DFT results

[HSE06 ΔSCF on r²SCAN+rVV10 geometries] bare α-Al2O3(0001), surface Al atom (bonded to 3 O, and to O of the adsorbate; 0.5 Å above the adsorbate-free surface's top heavy atom) beside reacted acetylacetone (enol) (split into C5H7O2 (on Al) and H (on O)), coverage 0.73 per nm² (remark: other products may be lower): Al 2p3/2 binding energy shift relative to the substrate peak = 0.55 eV